Calculated properties

Q: What does WC give for Cs2PbSe3 (space group C2/m)?
A: The volume is 39.4 Å³/atom.

Q: What does DFT (LDA) give for Zr₂BiKO₆ (space group No. 121) (under 4.5 GPa)?
A: The volume is 12.9 Å³/atom.

Q: What does DFT-r2SCAN give for skutterudite Ru₄CeP₁₂ (under 4 GPa)?
A: The volume is 15.1 Å³/atom.

Q: What does EAM (force field) give for WAl5 (space group P6322)?
A: The volume is 16.9 Å³/atom.